## Cl-terminated Si(100)-(2×1) (one Cl per dimer atom), recoil ejection of SiCl from the surface, recoil group: whole SiCl, direction: outward normal, Si-Si bonds to surface: 3, depth of group's Si below highest atom: 1.94 Å, cell: 1.18 nm², temperature: 0 K
r²SCAN results
remark: Bader's method divides the host's own bonds unreliably
net Bader charge of the kicked silicon atom prior to recoil: 0.67 e
average Bader charge on the bonded Si neighbours prior to recoil: 0.28 e